Task: estimate the the study of a defect in HSE06 (in r²SCAN+rVV10's lattice) result for Se substituting for N in orthorhombic C$_{4}$N$_{6}$ (Cmce).
Answer: defect's donor level by HSE06, below the conduction-band bottom 2.54 eV and defect's deepest level by HSE06, from the nearer band edge 0.45 eV

Task: estimate the the study of a defect in HSE06 (with r²SCAN+rVV10's lattice and size correction) result for interstitial Ni in ZnTe (P6422).
Answer: defect's donor level by HSE06, below the conduction-band bottom 0.45 eV and defect's deepest level by HSE06, from the nearer band edge 0.45 eV

Task: estimate the the study of a defect in HSE06 (with r²SCAN's lattice and size correction) result for Y substituting for Zr in orthorhombic zirconium oxide (Pca2$_{1}$).
Answer: defect's donor level by HSE06, below the conduction-band bottom 4.67 eV, defect's acceptor level by HSE06, above the valence-band top 0.84 eV and defect's deepest level by HSE06, from the nearer band edge 0.84 eV

Q: What does a hydrogen-like model (on r²SCAN+rVV10's band mass) give for Zr substituting for In in cubic indium(III) arsenide (F$\bar{4}$3m) (remark: a hydrogen-like estimate)?
A: The defect's donor level by HSE06, below the conduction-band bottom is 0.00 eV and the defect's deepest level by HSE06, from the nearer band edge is 0.00 eV.

Task: estimate the a hydrogen-like model (on r²SCAN's band mass) result for Ge on Al's site in CdAlSbSe (R3m) (remark: a hydrogen-like estimate).
Answer: defect's donor level by HSE06, below the conduction-band bottom 0.02 eV and defect's deepest level by HSE06, from the nearer band edge 0.02 eV

Q: What does the study of a defect in HSE06 (with r²SCAN's lattice and size correction) give for interstitial Na in Cu2MgSiS4 (Pmn21)?
A: The defect's donor level by HSE06, below the conduction-band bottom is 0.69 eV, the defect's acceptor level by HSE06, above the valence-band top is 2.43 eV and the defect's deepest level by HSE06, from the nearer band edge is 0.69 eV.

Q: What does a hydrogen-like model (on r²SCAN+rVV10's band mass) give for Al at an interstitial site in monoclinic CdAg$_{2}$SiTeSe$_{3}$ (Cm) (remark: a hydrogen-like estimate)?
A: The defect's donor level by HSE06, below the conduction-band bottom is 0.02 eV.

Task: estimate the the study of a defect in HSE06 (with r²SCAN's lattice and size correction) result for Mn substituting for Zn in cubic ordered Mg$_{0.75}$Zn$_{0.25}$O (Pm$\bar{3}$m).
Answer: defect's donor level by HSE06, below the conduction-band bottom 2.28 eV and defect's deepest level by HSE06, from the nearer band edge 1.93 eV

Q: What does a hydrogen-like model (on r²SCAN's band mass) give for Bi substituting for Zn in tetragonal SnIn$_{2}$ZnP$_{4}$ (I$\bar{4}$2m) (remark: a hydrogen-like estimate)?
A: The defect's donor level by HSE06, below the conduction-band bottom is 0.01 eV.

Q: What does a hydrogen-like model (on r²SCAN's band mass) give for interstitial H in Hg3CdSe4 (Pmn21) (remark: a hydrogen-like estimate)?
A: The defect's donor level by HSE06, below the conduction-band bottom is 0.00 eV and the defect's deepest level by HSE06, from the nearer band edge is 0.00 eV.

Task: estimate the the study of a defect in HSE06 (with r²SCAN's lattice and size correction) result for interstitial Na in Sc4Ti3O12 (P-1).
Answer: defect's donor level by HSE06, below the conduction-band bottom 0.99 eV and defect's deepest level by HSE06, from the nearer band edge 0.99 eV

Task: estimate the a hydrogen-like model (on r²SCAN's band mass) result for Nb substituting for Zr in triclinic ZrCa$_{4}$N$_{4}$ (P$\bar{1}$) (remark: a hydrogen-like estimate).
Answer: defect's donor level by HSE06, below the conduction-band bottom 0.03 eV and defect's deepest level by HSE06, from the nearer band edge 0.03 eV